DFT results

According to r²SCANh, Mg15BeSn16O48 (R3) has a magnetic moment per atom of 0.00 μB/atom.
According to r2SCAN, Ag₂ZnSiSeS₃ (Cm, monoclinic) has a magnetic moment per atom of 0.00 μB/atom.
According to r2SCAN, Hf₃Sb (hafnium antimonide) (I-4, tetragonal) has a magnetic moment per atom of 0.00 μB/atom.
According to r2SCAN, La₂Zn₆Ge₃ (lanthanum zinc germanide) (P-62m, hexagonal) has a magnetic moment per atom of 0.00 μB/atom.
According to r2SCAN, La₅PTe₄ (I4/mmm, tetragonal) has a magnetic moment per atom of 0.00 μB/atom.
At the r2SCAN level, Y₂CoC (yttrium cobalt carbide) (Immm, orthorhombic) shows a magnetic moment per atom of 0.00 μB/atom.
At the r²SCAN+D4 level, Bi3O2S3 (I4/mmm) shows a magnetic moment per atom of 0.00 μB/atom.
At the r2SCAN level, VGe (vanadium germanide) (P2₁3, cubic) shows a magnetic moment per atom of 0.00 μB/atom.
At the HSE06 level, FeO (iron oxide) (C2/c, monoclinic) shows a magnetic moment per atom of 0.00 μB/atom.
According to HSE06+D3, NaGeSiN₃ (Cm, monoclinic) has a magnetic moment per atom of 0.00 μB/atom.
According to r2SCAN, D022-TiGa₃ has a magnetic moment per atom of 0.00 μB/atom.
At the r2SCAN level, Ba₂PdO₄ (barium palladium oxide) (Pbam, orthorhombic) shows a magnetic moment per atom of 0.00 μB/atom.
At the r²SCAN+rVV10 level, Al₂BiAs (aluminum bismuth arsenide) (P-4m2, tetragonal) shows a magnetic moment per atom of 0.00 μB/atom.
According to r2SCAN, mu-Nb₇Ni₆ (remark: the magnetic order is undecided) has a magnetic moment per atom of 0.10 μB/atom.
At the r²SCAN+rVV10 level, Mg₅CdS₆ (magnesium cadmium sulfide) (P31m, trigonal) shows a magnetic moment per atom of 0.00 μB/atom.
According to r²SCAN+U, InCrO4 (Cmmm) has a magnetic moment per atom of 0.17 μB/atom.